DFT results

When ScInN2 (Pmn21) (2 + 2 superlattice) is calculated with DFT-PBEsol, the static relative permittivity is 12.

When YBiO4 (C2/c) is calculated with DFT-PBEsol (remark: doubtful), the static relative permittivity is 20.

When K2AlRhSeS3 (Cm) (superlattice period 1 + 1) is calculated with DFT-PBEsol, the static relative permittivity is 12.

We ran r²SCAN+D3(BJ) on Ag2AlGaO4 (R-3m) (superlattice period 1 + 1) and found that its static relative permittivity is 10.